First-principles data

Crystal & Theory & Remark & Result \\
\hline
a-Ge$_{44}$Se$_{24}$Te$_{32}$ & r²SCAN+rVV10 & a learned potential made the glass & mass density 5.14 g cm⁻³ \\
a-Si$_{0.78}$Zr$_{0.22}$O$_x$N$_y$ (N/(N+O) = 0.55) & r²SCAN+rVV10 & a learned potential made the glass; this method failed its lab check; its conductivities tend to be low & AF thermal conductivity at 300 K 0.918 W m⁻¹ K⁻¹; 300 K thermal diffusivity 0.455 mm²/s \\
a-As$_{18}$Ge$_{11}$Sb$_{15}$Se$_{56}$ & r2SCAN meta-GGA & a learned potential made the glass & dielectric constant κ (static) 14.453 \\
a-Zr$_{0.53}$Ta$_{0.35}$Y$_{0.12}$O$_{2.115}$ & r²SCAN+rVV10 & a learned potential made the glass & ⟨Z*⟩ of O -2.50 e; ⟨Z*⟩ of Ta 5.85 e; ⟨Z*⟩ of Y 4.05 e; ⟨Z*⟩ of Zr 5.20 e \\
amorphous Ge24Se62Te14 & r²SCAN+rVV10 & a learned potential made the glass & ⟨Z*⟩ of Ge 2.41 e; ⟨Z*⟩ of Se -1.03 e; ⟨Z*⟩ of Te 0.43 e \\
a-Ta$_{0.68}$Hf$_{0.18}$Y$_{0.14}$O$_{2.27}$ & r²SCAN+rVV10 & a learned potential made the glass & Cahill minimum lattice thermal conductivity at 300 K 0.80 W m⁻¹ K⁻¹; high-temperature minimum thermal conductivity (Cahill model) 0.87 W m⁻¹ K⁻¹; longitudinal sound velocity v$_l$ 4.31 km s⁻¹; S-wave velocity 2.28 km s⁻¹ \\
a-Al$_{0.48}$Si$_{0.36}$P$_{0.16}$O$_{1.84}$ & r²SCAN+rVV10 & a learned potential made the glass; this method failed its lab check; its conductivities tend to be low & Allen-Feldman thermal conductivity at 600 K 1.12 W m⁻¹ K⁻¹ \\
a-Si$_{0.6}$Sr$_{0.24}$Ca$_{0.16}$O$_{1.6}$ & r²SCAN+rVV10 & a learned potential made the glass; this method failed its lab check; its conductivities tend to be low & Allen-Feldman thermal conductivity at 600 K 0.807 W m⁻¹ K⁻¹ \\